## amorphous SiO2 with 4.1 Si-CH3 per nm², etch step (*O)3Si(CH3) + HF(g) → (*O)3SiF + CH4(g) (HF replacing CH3), at a site where one Si atom starts bonded to O at 1.62, O at 1.64, O at 1.67, C at 1.85 Å, 1.45 nm² cell
rev-vdW-DF2//r²SCAN+rVV10 results
remark: r2SCAN+rVV10 missed its lab check on barriers; may include the release of crowding strain; one patch of a glass that a learned potential made; one site of one small amorphous model
activation energy from the adsorbed state: 1.77 eV
transition state energy with respect to the separated reactants: 1.37 eV
barrier for the reverse step, starting from the adsorbed products: 3.15 eV